Simulation summary

PBEsol on HSE06 geometries run on diamond-cubic Ge [#227], hydrogen at an interstitial site, at the measured lattice, charge 0, spin 1/2, about D3d symmetry, nucleus: Ge with 1 H at 1.68 Å and 3 Ge at 2.41 to 2.42 Å, with the most spin, mean of 2 alike (remark: this charge is never the stable one; probably depends on the cell's size) finished: Voronoi spin population of the atom = 0.047 electrons